First-principles data

compound, symmetry, system, method, result, lab value
trigonal MgZn7O8, P3m1, "biaxial ε∥ = +1.5%, (0001) plane", r2SCAN meta-GGA, static dielectric constant 8.8, -
orthorhombic LiSb3O4I2, Amm2, -, r2SCAN meta-GGA, lowest optical phonon at the zone centre (negative if imaginary) 43.18 cm⁻¹; mean electronic relative permittivity 6.756; long-wavelength refractive index (mean over directions) 2.599, -
hexagonal SrPdO3, P63mc, -, DD-PBE0, calculated smallest direct gap 3.883 eV, -
tetragonal barium antimonate, P4/mmm, "biaxial ε∥ = -1%, (001) plane", AM05, density of states within about 0.2 eV of the Fermi level 0.234 states/eV per atom, -
tetragonal CuIn2PSe2, I-4m2, -, DFT (PBEsol), shear modulus (Hill average) 25.35 GPa; Young's modulus (Hill average) 67.20 GPa; elastic constant C11 106.4 GPa; elastic constant C12 33.60 GPa; elastic constant C13 53.43 GPa; elastic constant C33 83.72 GPa, -
orthorhombic GaAlB2Sb4, Pmm2, "biaxial ε∥ = +2%, (001) plane", r2SCAN meta-GGA, volume 24.0 Å³/atom, -
tetragonal magnesium orthosilicate, I-42d, -, DFT-LDA, calculated smallest direct gap 5.019 eV, "Mg2SiO4 (forsterite, Pnma): band gap = 8.7 eV (300 K, normal-incidence specular reflectance)"
tetragonal CaLiBi, I4/mmm, -, r2SCAN meta-GGA, volume 27.9 Å³/atom, -